DFT results

compound, symmetry, functional, result
NbV2In, P4/mmm, DFT-r2SCAN, interband ε2 (0.5 eV) 23; interband ε2 (0.75 eV) 22; interband ε2 (1 eV) 23; interband ε2 (1.25 eV) 29; interband ε2 (1.5 eV) 25; interband ε2 (2 eV) 25
cubic Tm-Cu-Al compound Tm6Cu16Al7, #225, DFT-r2SCAN, interband ε2 (0.5 eV) 121; interband ε2 (0.75 eV) 79; interband ε2 (1 eV) 55; interband ε2 (1.25 eV) 39; interband ε2 (1.5 eV) 24; interband ε2 (2 eV) 15
B11 TiAg, P4/nmm, DFT-r2SCAN, interband ε2 (3 eV) 15; interband ε2 (5 eV) 8.9
MoMnPt6, P4/mmm, DFT-r2SCAN, interband ε2 (3 eV) 25; interband ε2 (5 eV) 6.5
tetragonal Mo-Ru-Ga compound MoRu4Ga3, #139, DFT-r2SCAN, interband ε2 (3 eV) 28; interband ε2 (5 eV) 11
trigonal Mg-Pd-Zn compound Mg6Pd2Zn, #164, DFT-r2SCAN, interband ε2 (3 eV) 6.3; interband ε2 (5 eV) 2.9
La8Al2Ge, C2/m, DFT-r2SCAN, interband ε2 (3 eV) 12; interband ε2 (5 eV) 5.1
orthorhombic copper manganese sulfide CuMnS2, #51, DFT-r2SCAN, interband ε2 (0.5 eV) 15; interband ε2 (0.75 eV) 20; interband ε2 (1 eV) 12; interband ε2 (1.25 eV) 10; interband ε2 (1.5 eV) 10; interband ε2 (2 eV) 5.5
tetragonal strontium nickel silicide SrNi4Si4, #137, DFT-r2SCAN, interband ε2 (3 eV) 12; interband ε2 (5 eV) 9.8
monoclinic La6P2S3Se, #12, r2SCAN+rVV10, interband ε2 (3 eV) 4.5; interband ε2 (5 eV) 6.0
orthorhombic Sr-Rh-Ir-In compound Sr2RhIrIn4, #38, DFT-r2SCAN, interband ε2 (3 eV) 9.8; interband ε2 (5 eV) 4.8
monoclinic hafnium gold silicide Hf4AuSi4, #12, DFT-r2SCAN, interband ε2 (3 eV) 15; interband ε2 (5 eV) 12
tetragonal Ca-Sc-In compound CaScIn2, #123, DFT-r2SCAN, interband ε2 (3 eV) 12; interband ε2 (5 eV) 6.5
monoclinic Ba-Pd-Al compound Ba2Pd2Al, #15, DFT-r2SCAN, interband ε2 (3 eV) 6.9; interband ε2 (5 eV) 4.5
monoclinic Ti-Mo compound Ti4Mo5, #12, DFT-r2SCAN, interband ε2 (0.5 eV) 130; interband ε2 (0.75 eV) 69; interband ε2 (1 eV) 45; interband ε2 (1.25 eV) 34; interband ε2 (1.5 eV) 31; interband ε2 (2 eV) 27
orthorhombic Ti-Ir-Al compound TiIr6Al5, #71, DFT-r2SCAN, interband ε2 (3 eV) 16; interband ε2 (5 eV) 10